Compound & Space group & System & Theory & Remark & Result \\
\hline
α-cristobalite SiO2(101) with 4.9 single silanols per nm² & - & C atom (in C8H19N2OW; bonded to N and 3 C; one of 2 alike) of the adsorbed product of the step O-W(NtBu)2(NMe2)* + H2O → O-W(NtBu)2(OH)* + HNMe2 (earlier: W(NtBu)2(NMe2)2 binds at O-H and loses NMe2 as HNMe2), coverage 0.61 per nm² & r2SCAN+rVV10 & the product may have lower forms & bond length C-N 1.44 Å; bond length C-C 1.53 Å; height above the adsorbate-free surface's top heavy atom 2.7 Å \\
beta-Si3N4 & P63/m & C on Si's site next to Mg on Si's site, charge -2, C1 symmetry & r2SCAN & further local modes may be missing & bond length C-N (the shortest at the defect) 1.322 Å; net spin moment 0 μB \\